{"compound": "BeZn2SnP2Te2", "space_group": "P-4m2", "method": "r2SCAN+rVV10", "formation energy [eV per atom]": -0.37}
{"compound": "SrZn(CN2)2", "space_group": "I41/acd", "method": "r2SCANh", "net magnetic moment [μB per atom]": 0.00}
{"compound": "Pr-Os-Tl compound Pr₂₃Os₇Tl₄", "space_group": "P6₃mc", "method": "r2SCAN meta-GGA", "lowest plasma frequency of any direction [eV]": 0.76, "highest plasma frequency of any direction [eV]": 1.00, "plasma frequency along a [eV]": 0.76, "plasma frequency along b [eV]": 0.76, "plasma frequency along c [eV]": 1.00, "Fermi velocity [10⁵ m/s]": 0.93}
{"compound": "HfZrSe₂S₄", "space_group": "Pm", "system": "(001) surface", "method": "r2SCAN+rVV10", "surface energy [J/m²]": 0.17}
{"compound": "K3Sb7O9S3", "space_group": "P63", "method": "strained cells' levels (r2SCAN, without spin-orbit coupling)", "holes' deformation potential [eV]": 1.4}
{"compound": "radium lead oxide (Ra₃PbO)", "space_group": "P6₃/mmc", "system": "temperature: 300, doping: 18", "method": "r2SCAN meta-GGA", "complexity factor with 10¹⁸ electrons per cm³ at 300 K": 1.8, "ratio of the best axis's peak power factor with electrons at 300 K to the worst axis's at that doping": 2.8, "complexity factor with 10¹⁸ holes per cm³ at 300 K": 1.7, "ratio of the best axis's peak power factor with holes at 300 K to the worst axis's at that doping": 3.7, "two-signed Seebeck coefficient at 300 K [μV/K]": -72}
{"compound": "holmium tantalum oxide (Ho₃TaO₇)", "space_group": "P2₁/c", "system": "temperature: 300", "method": "Boltzmann equation in PET-OMat, on a structure that the potential relaxed and DFT didn't", "share of the lattice thermal conductivity that is tunnelling between modes at 300 K by the Boltzmann equation in a learned potential [%]": 28.84, "share of the heat-carrying phonons' scattering that is by four-phonon collisions at 300 K by the Boltzmann equation in a learned potential [%]": 4.2, "free path beyond which half of the heat is carried at 300 K by the Boltzmann equation in a learned potential [nm]": 7.0, "lattice thermal conductivity along a at 300 K by the Boltzmann equation in a learned potential [W/(m K)]": 1.41, "lattice thermal conductivity along b at 300 K by the Boltzmann equation in a learned potential [W/(m K)]": 1.70, "lattice thermal conductivity along c at 300 K by the Boltzmann equation in a learned potential [W/(m K)]": 2.58}
{"compound": "ZnSnSbP", "space_group": "Cc", "method": "r2SCAN+rVV10", "bulk modulus [GPa]": 61}